First-principles data

[LAK] SnGa₃Mg₄Sr₄ (Pm, no. 6) (remark: doubtful: it includes the strain energy of another functional's geometry): mixing enthalpy with respect to Pnma SrMgSn and Pnma SrMgGa = 6.128 meV/atom